DFT results

compound; space group; system; method; remark; surface energy per unit area [J m-2]; measured
β-cristobalite SiO2; I-42d; (110)-oriented surface, d_slab = 7.1 Å; RPBE+D3; doubtful: it includes the strain energy of another functional's geometry; 1.87; SiO2 (phase not stated): mean surface energy 0.3 J/m²